Simulation summary

Calculations on a surface O atom (bonded to 3 Zr, and to Ti of the adsorbate; 0.4 Å below the adsorbate-free surface's top heavy atom) beside intact adsorbed Ti(NMe2)4 on clean m-ZrO2(-111) (coverage 0.75 per nm²) with r2SCAN+rVV10 yield a shortest O-Zr bond distance of 2.17 Å, a d_max(O–Zr) of 2.33 Å and a distance from surface O to the bonded Ti atom of the adsorbate of 2.30 Å.